First-principles data

Na₃AuO in Pm3̄m, +2% biaxial strain in the (001) plane by BEEF-vdW → E_strained − E_unstrained 2.843 meV per atom, mean in-plane stress (negative in compression) 1.221 GPa
InAl₂PAs₂ in P3m1, +2% uniaxial strain along [0001], other dimensions held by PET-MAD-S 1.6 (machine-learned potential) → E_strained − E_unstrained 3.954 meV per atom, axial stress under uniaxial loading (tensile positive) 2.637 GPa
caesium silver bismuth chloride double perovskite, -2.4% biaxial strain in the (001) plane, other dimensions held by PBEsol → E_strained − E_unstrained 8.603 meV per atom, mean in-plane stress (negative in compression) -2.054 GPa
CuAgAl₂C₂O₂Cl₈ in P1, +1.5% uniaxial strain along [010] by rVV10 → E_strained − E_unstrained 0.443 meV per atom, axial stress under uniaxial loading (tensile positive) 0.392 GPa